rev-vdW-DF2 predicts that S diffusion along the coincidence interface of Cu(111) with two sheets of 2H-MoS2 (matched at 19:12 surface cells, rotated by 6.6°, MoS2 strained by -0.2% and -0.2%) (remark: the same calculation in r2SCAN missed its lab check; an idealized interface) has an energy of the substitutional S above the most stable state of S there of 0.00 eV and an energy of the pair of substitutional S and a vacancy on Cu sites above the most stable state of S there of 0.18 eV.
r2SCAN meta-GGA predicts that gallium replacing aluminum paired with lanthanum replacing aluminum (GaAl–LaAl) in α-alumina (R-3c) (in its lowest form at each charge) (remark: not checked against measurements) has a relaxation volume (charge +1, Fermi level at the valence band top) of 21.0 Å³ and a relaxation volume (charge +1, Fermi level at the conduction band bottom) of 28.9 Å³.
RPBE//rev-vdW-DF2 predicts that the reaction Al(CH3)3* → Al(CH3)2* + CH3* on the Al/Co termination of CoAl(110) precovered by PF3 at 3.3 per nm² (0.91 nm² cell) (remark: an adsorbed state may be short-lived; no saddle, as the path falls straight to the products; DFT didn't follow the whole path) has an energy of the proposed path's top above the separately adsorbed products of 1.25 eV.
HISS gives Ge on Si's site near the interface of HfO2/SiO2 on Si(001) (2.5 Å into the amorphous SiO2 from interface 2, the first interface of SiO2 with HfO2, at a site bonded to 4 O) (remark: one site in one model; shallow levels aren't counted) a stable charge across the gap of Si of 0.00 e.